Computed values

We ran DD-PBE0 on HSE06 geometries on C on O's site next to a vacancy of O in beta-Ga2O3 (C2/m) (charge -1, spin 1/2, on the O site with 3 Ga at a mean 1.91 Å and the O site with 4 Ga at a mean 2.01 Å, about Cs symmetry, nucleus: Ga with 3 O at 1.86 to 1.89 Å, with the most spin) (remark: this charge is never the stable one) and found that its quadrupole coupling eQVzz/h of ⁶⁹Ga is -7.84 MHz and its net spin on the atom (in its Voronoi cell) is 0.533 electrons.
When Ag_Ga in wurtzite GaN (P6₃mc, hexagonal) (charge 0, spin 1, about Cs symmetry, nucleus: Ga with 4 N at 1.92 to 1.96 Å, 3.86 Å from the atom with the most spin, mean of 2 alike) is calculated with r2SCAN on HSE06 geometries, the quadrupole coupling eQVzz/h of ⁶⁹Ga is 5.45 MHz and the net spin on the atom (in its Voronoi cell) is 0.003 electrons.